Simulation summary

Compound, Case, Functional, Remark, Result
amorphous SiO2 with 4.1 OH per nm², "band of the antisymmetric C-H stretch of CH3 bonded to N (the lower in wavenumber of 2 such; one mode per cell) at the reacting site after the step O-H* + SiMe3(NMe2) → O-SiMe2(NMe2)* + CH4, 1.5 nm² cell", PBEsol, "not checked against measurements; one small patch, and a learned potential made the glass; the product may have lower forms; rough, from few k-points", "infrared intensity (per cell, summed over both in-plane directions) 45 km/mol"
(0001)-oriented α-Al2O3 with a hydroxylated surface (15.3 bridging OH sites/nm²), "band of the O-H stretch of hydrogen-bonded OH bonded to two Al (the higher in wavenumber of 2 such; one mode per cell) at the reacting site after the step O-H* + SiMe3(NMe2) → O-SiMe3* + HNMe2, in-plane cell area of 1.4 nm²", PBEsol, not checked against measurements; the product may have lower forms, "infrared intensity (per cell, field normal to the surface) 0.3 km/mol"
"NH2/H-terminated AlN(10-10) (one NH2 on each surface Al, one H on each surface N)", "band of the rock of NH2 bonded to Al (mixed with the Al-N stretch of NH2 bonded to Al; motion of the slab's own bonds; 4 modes per cell) at the reacting site before the step N-H* + Hf(NEtMe)4 → N-Hf(NEtMe)3* + HNEtMe, in-plane cell area of 0.9 nm²", PBEsol, "not checked against measurements; less sure, as it couples to atoms that were held", "infrared intensity (per cell, field normal to the surface) 59 km/mol"
bare Si(001)-2×1, "band of the Si-H stretch of SiH3 bonded to Si (the lower in wavenumber of 2 such; one mode per cell) at the reacting site after the step Si2H6(g) → Si2H5* + H* (at the two atoms of one dimer (bare Si and bare C)), in-plane cell area of 2.4 nm²", r2SCAN+rVV10, "not checked against measurements; this method's intensities are noisy on Si and Ge, and weak ones by twofold or more; the product may have lower forms", "infrared intensity (per cell, field normal to the surface) 18 km/mol"